Calculated properties

the thermal ALD recipe for CoAl with CoCl2 first, Al(N(CH3)2)3 second and H2 third on (110)-oriented, Al/Co-terminated CoAl (doses: 10 Pa for 2 s then 100 Pa for 10 s then 100 Pa for 10 s, with 5 s purges) was studied in a mean-field microkinetic model on r²SCAN+rVV10//rev-vdW-DF2 (worse than guessing on published processes) (remark: this model missed its lab check; growth may be false or begin too cold, as the functionals may put it too far downhill; growth from the precursor alone may be false; the slab's lower magnetic state isn't used; self-limited growth, off the film's composition), where its net areal density of Al atoms added per cycle at 200 °C equals 1.7 atoms/nm² and its net areal density of Co atoms added per cycle at 200 °C equals 7.8 atoms/nm².

thermal NiAl ALD on Al-terminated NiAl(100) with the amidinate precursor Ni(Me-amd)2 pulsed before the co-reactant Al(C2H5)3 (doses: 10 Pa for 2 s then 100 Pa for 10 s, with 5 s purges, Me-amd: N,N'-dimethylacetamidinate) was studied in a mean-field microkinetic model on rev-vdW-DF2 (worse than guessing on published processes) (remark: this model missed its lab check; growth from the precursor alone may be false; the precursor already loosens a ligand as it lands; the model has no sink for the precursor's carbon, so any that stays limits growth; by-products leave only because the model's crowding weakens their binding; unlimited, CVD-like growth from an endless supply of gas, with solid C favoured; the co-reactant alone keeps depositing its own metal; not yet steady), where its net areal density of Al atoms added per cycle at 200 °C equals 220 atoms/nm² and its net areal density of Ni atoms added per cycle at 200 °C equals 170 atoms/nm².

Within a mean-field microkinetic model on RPBE//rev-vdW-DF2 (worse than guessing on published processes), RuAl thermal ALD with alternating RuCl4 and Al(CH3)3 pulses, RuCl4 first, on RuAl(110) with mixed Al–Ru termination (doses: 10 Pa for 2 s then 100 Pa for 10 s, with 5 s purges) (remark: this model missed its lab check; growth from the precursor alone may be false; saturation is unsure, as dense layers rebuild the surface; no growth of RuAl, with solid C favoured; that may be false, as this functional puts deposition too far uphill) is found to have a net areal density of Al atoms added per cycle at 400 °C of 0.00 atoms/nm² and a net areal density of Ru atoms added per cycle at 400 °C of 0.00 atoms/nm².

Within a mean-field microkinetic model on optB88-vdW//rev-vdW-DF2 (worse than guessing on published processes), Al3Sc thermal ALD on Al/Sc-terminated Al3Sc(111) with Sc(Me-amd)3/purge/Al(CH3)3/purge cycles (doses: 10 Pa for 2 s then 100 Pa for 10 s, with 5 s purges, Me-amd: N,N'-dimethylacetamidinate) (remark: this model missed its lab check; the precursor already loosens a ligand as it lands; the model has no sink for the precursor's carbon, so any that stays limits growth; the cycles deposit an excess of the co-reactant's metal, with solid C favoured; the co-reactant alone keeps depositing its own metal; not yet steady) is found to have a net areal density of Al atoms added per cycle at 400 °C of 1.7 atoms/nm².